Simulation summary

K2Pb2AsSb (space group P3m1) by hybrid DFT (HSE06) → a 4.434 Å, length of lattice vector c 12.73 Å, ρ 5.283 g/cc, mean distance to the closest neighbouring atom 3.072 Å, minimum atomic pair distance r_min 2.866 Å
Ti7Ni6(10-11) surface (space group R-3m), 8.2 Å thick layer by SevenNet-l3i5 (machine-learned potential) → surface energy γ 1.58 J/m^2
Ti3Pt3Ge2Si (space group Imm2) by WC (remark: doubtful) → conduction-band effective mass 0.55 m0
CsHg2GaTe4 (space group I222) by HSEsol → calculated minimum vertical band gap 1.988 eV